PBEsol predicts that monoclinic AuCu2PdPt (space group Cm, #8) (remark: without LO-TO splitting) has a maximum zone-center phonon frequency (no LO-TO splitting) of 212 cm^-1.

HSE06 predicts that rhombohedral CdIn4O8Zn (space group R3m, #160) (+1.6% biaxial strain parallel to (0001), zero out-of-plane strain) (remark: doubtful: two programs disagree under PBEsol) has an elastic strain energy of 7.486 meV per atom.